CuAl2 (No. 140), freestanding 0.99 nm (110) film, 9 atomic planes, both surfaces truncated at the Al plane 1.35 Å above the next Al plane, ordered array of 4.9 H adatoms per nm² on the upper surface
functional: r2SCAN meta-GGA
relaxed interlayer distance between layers 1 and 2 from the top: 1.420 angstrom
relaxed interlayer distance between layers 2 and 3 from the top: 0.682 angstrom
relaxed interlayer distance between layers 3 and 4 from the top: 0.821 angstrom

NiAl (No. 221), freestanding 0.74 nm (111) film, 9 atomic layers, Al-terminated on both sides, ordered H adlayer of 7.1 atoms/nm² on the top surface
functional: r2SCAN meta-GGA
relaxed interlayer distance between layers 1 and 2 from the top: 0.617 angstrom
relaxed interlayer distance between layers 2 and 3 from the top: 0.942 angstrom
relaxed interlayer distance between layers 3 and 4 from the top: 0.821 angstrom

TiSi2 (No. 70), freestanding 1.07 nm (001) film, a < b < c setting, 5 atomic planes, ordered O adatoms on the top face, coverage 5.1 nm⁻²
functional: r2SCAN meta-GGA
relaxed interlayer distance between layers 1 and 2 from the top: 2.133 angstrom
relaxed interlayer distance between layers 2 and 3 from the top: 2.136 angstrom
relaxed interlayer distance between layers 3 and 4 from the top: 2.141 angstrom

Rh (No. 225), freestanding 0.76 nm (100) film, 4 atomic planes, ordered array of 6.9 F adatoms per nm² on the upper surface
functional: r2SCAN meta-GGA
remark: magnetic here, unlike the bulk, perhaps spuriously
relaxed interlayer distance between layers 1 and 2 from the top: 1.874 angstrom
relaxed interlayer distance between layers 2 and 3 from the top: 1.904 angstrom
relaxed interlayer distance between layers 3 and 4 from the top: 1.832 angstrom

TaP (No. 109), freestanding 1.14 nm (001) film, Ta-terminated upper face, dissimilar lower face, 8 atomic layers
functional: r2SCAN meta-GGA
remark: magnetic here, unlike the bulk, perhaps spuriously
relaxed interlayer distance between layers 1 and 2 from the top: 0.761 angstrom
relaxed interlayer distance between layers 2 and 3 from the top: 1.933 angstrom
relaxed interlayer distance between layers 3 and 4 from the top: 0.965 angstrom

NiSi2 (No. 225), freestanding 1.24 nm (111) film, 12-atomic-layer slab, Si-terminated on both sides, unrelaxed spacing of 0.78 Å to the subsurface Ni layer
functional: r2SCAN meta-GGA
relaxed interlayer distance between layers 1 and 2 from the top: 0.708 angstrom
relaxed interlayer distance between layers 2 and 3 from the top: 0.697 angstrom
relaxed interlayer distance between layers 3 and 4 from the top: 1.585 angstrom

PtAl (No. 198), freestanding 1.72 nm (110) film, atomic layers: 30, termination: Al on both faces, as-cut spacing to next Al/Pt layer: 0.65 Å
functional: r2SCAN meta-GGA
relaxed interlayer distance between layers 1 and 2 from the top: 0.552 angstrom
relaxed interlayer distance between layers 2 and 3 from the top: 0.596 angstrom
relaxed interlayer distance between layers 3 and 4 from the top: 0.283 angstrom

RhAl (No. 221), freestanding 0.45 nm (100) film, 3 atomic planes, top and bottom surfaces terminated by aluminum
functional: r2SCAN meta-GGA
remark: the relaxation wasn't fully converged; magnetic here, unlike the bulk, perhaps spuriously
relaxed interlayer distance between layers 1 and 2 from the top: 1.462 angstrom
relaxed interlayer distance between layers 2 and 3 from the top: 1.462 angstrom

WC (No. 187), freestanding 4.97 nm (0001) film, 35 atomic planes, top and bottom surfaces terminated by tungsten
functional: r2SCAN meta-GGA
relaxed interlayer distance between layers 1 and 2 from the top: 1.355 angstrom
relaxed interlayer distance between layers 2 and 3 from the top: 1.446 angstrom
relaxed interlayer distance between layers 3 and 4 from the top: 1.409 angstrom

Cu (No. 225), freestanding 2.28 nm (110) film, thickness of 18 atomic planes
functional: r2SCAN meta-GGA
relaxed interlayer distance between layers 1 and 2 from the top: 1.140 angstrom
relaxed interlayer distance between layers 2 and 3 from the top: 1.318 angstrom
relaxed interlayer distance between layers 3 and 4 from the top: 1.247 angstrom

RuAl (No. 221), freestanding 1.04 nm (100) film, 7 atomic planes, top and bottom surfaces terminated by aluminum
functional: r2SCAN meta-GGA
relaxed interlayer distance between layers 1 and 2 from the top: 1.226 angstrom
relaxed interlayer distance between layers 2 and 3 from the top: 1.565 angstrom
relaxed interlayer distance between layers 3 and 4 from the top: 1.475 angstrom

Ag (No. 225), freestanding 0.73 nm (110) film, thickness of 5 atomic planes
functional: r2SCAN meta-GGA
relaxed interlayer distance between layers 1 and 2 from the top: 1.332 angstrom
relaxed interlayer distance between layers 2 and 3 from the top: 1.489 angstrom
relaxed interlayer distance between layers 3 and 4 from the top: 1.489 angstrom

Os (No. 194), freestanding 0.65 nm (0001) film, thickness of 3 atomic planes
functional: r2SCAN meta-GGA
relaxed interlayer distance between layers 1 and 2 from the top: 2.083 angstrom
relaxed interlayer distance between layers 2 and 3 from the top: 2.083 angstrom

Mo3Al (No. 223), freestanding 0.75 nm (111) film, 11 atomic planes, top and bottom surfaces terminated by aluminum
functional: r2SCAN meta-GGA
relaxed interlayer distance between layers 1 and 2 from the top: 0.760 angstrom
relaxed interlayer distance between layers 2 and 3 from the top: 0.507 angstrom
relaxed interlayer distance between layers 3 and 4 from the top: 0.680 angstrom

Al3Sc (No. 221), freestanding 0.71 nm (111) film, 3 atomic planes, ordered array of 3.5 N adatoms per nm² on the upper surface
functional: r2SCAN meta-GGA
relaxed interlayer distance between layers 1 and 2 from the top: 2.506 angstrom
relaxed interlayer distance between layers 2 and 3 from the top: 2.420 angstrom

MoP (No. 187), freestanding 1.11 nm (0001) film, 7 atomic layers, Mo-terminated on both sides, ordered O adlayer of 5.5 atoms/nm² on the top surface
functional: r2SCAN meta-GGA
relaxed interlayer distance between layers 1 and 2 from the top: 1.488 angstrom
relaxed interlayer distance between layers 2 and 3 from the top: 1.653 angstrom
relaxed interlayer distance between layers 3 and 4 from the top: 1.599 angstrom